Calculated properties

DFT (r2SCAN) gives orthorhombic sodium silver phosphide (Na$_{5}$AgP$_{2}$) (space group Pmn2$_{1}$, #31) a net magnetic moment μ of 0.0 μB/atom. hybrid DFT (HSE06) predicts that orthorhombic CdZnTeS (space group Pca2$_{1}$, #29) has a net magnetic moment μ of 0.0 μB/atom. DFT (r2SCAN) predicts that LiYMg8 (space group P3m1) (remark: the magnetic order is undecided) has a net magnetic moment μ of 0.0 μB/atom. DFT (r2SCAN) predicts that rhombohedral intermetallic Cu$_{4}$Hg$_{2}$Zn (space group R-3, #148) has a net magnetic moment μ of 0.0 μB/atom. r2SCAN+rVV10 predicts that La2Ge3Te5Se5 (space group Pmn21) has a net magnetic moment μ of 0.0 μB/atom. DFT (r2SCAN) predicts that orthorhombic SrTcO$_{3}$ has a net magnetic moment μ of 0.0 μB/atom. DFT (r2SCAN) gives tetragonal intermetallic Zr$_{2}$Zn (space group I4/mmm, #139) a net magnetic moment μ of 0.0 μB/atom. r2SCAN+U gives CoSnTa2O8 (space group Cmcm) a net magnetic moment μ of 0.0 μB/atom.